- ScIn2GaO6 (space group R3), -1% biaxial strain in the (0001) plane: DFT (r2SCAN) (remark: doubtful) harmonic mean of the directional hole effective masses 1.657 mₑ
- BaSnP2O8 (space group C2/m), +2.4% uniaxial strain along [001], other dimensions held: DFT (PBEsol) mean NN distance 1.686 Å, shortest Sn–neighbor distance in the first coordination shell 2.007 Å, maximum distance from Sn to its first-shell neighbors 2.073 Å